Calculated properties

DFT (PBEsol) run on Ni3Fe3Mn (space group R3m), Co_Ni center (site 1 of 3), 16.7% Co doping (remark: doubtful) finished: lattice constant a = 2.435 Å, c lattice constant = 42.01 Å, mean dopant–neighbour distance over the 12 closest atoms = 2.443 Å, atomic volume change ΔΩ/Ω_0 = -1.147 %